DFT results

triclinic C9H7As3 (space group P-1, #2), pressurized to 1 GPa by CAM-B3LYP => calculated smallest direct gap 3.915 eV
Ti2Ta2AgCu5 (space group P4mm) by r2SCAN+rVV10 => density of states within about 0.2 eV of the Fermi level 0.591 states/eV per atom, spin polarisation near the Fermi level 5.44 %, largest spin moment on one atom 0.350 μB
triclinic Bi2Sb4Se9 (space group P-1, #2) by MACE-MPA-0+D3(BJ) (machine-learned potential) => volume 26.9 Å³/atom
hexagonal Nb4ZrC3 (space group P63/mmc, #194) by MACE-MPA-0 (machine-learned potential) => elastic constant C44 31.42 GPa, Poisson's ratio (Hill average) 0.371, longitudinal speed of sound in a polycrystal 6.396 km/s, transverse speed of sound in a polycrystal 2.897 km/s, elastic Debye temperature 404.9 K
tetragonal PdN2F14 (space group I4/m, #87), +4.5% isotropic strain within the (001) plane by r2SCAN+D3(BJ) => calculated band gap 2.70 eV
CuSnF6 (space group P-31c) by SevenNet-l3i5 (machine-learned potential) => elastic constant C11 46.78 GPa, elastic constant C12 17.68 GPa, elastic constant C13 24.63 GPa, elastic constant C33 85.89 GPa, elastic constant C44 -85.27 GPa
PuI3, sheet by LDA+U+SOC => net magnetic moment 1.13 μB/atom
tetragonal Ca3RuFe2O9 (space group P4/mmm, #123), lattice fixed to that of Sr3RuFe2O9 by GGA-PBEsol => net magnetic moment 0.50 μB/atom
triclinic Mg3HgTi4N8 (space group P1, #1) by PET-MAD-S 1.6 (machine-learned potential) => bulk modulus 136 GPa
tetragonal Zn2SiO4 (zinc silicate) (space group I-42d, #122), under uniaxial strain of -2% in the [001] direction by GGA-PBEsol (remark: doubtful) => hole mass (harmonic mean over directions) 2.684 m_e
Nb3CrAl2C2 (space group P3m1) by r2SCAN meta-GGA => elastic constant C33 306.3 GPa, elastic constant C44 148.4 GPa, Poisson's ratio (Hill average) 0.234, longitudinal speed of sound in a polycrystal 7.490 km/s, transverse speed of sound in a polycrystal 4.416 km/s, elastic Debye temperature 609.2 K
hexagonal Co5Si (space group P-62m, #189) by r2SCAN meta-GGA => net magnetic moment 1.33 μB/atom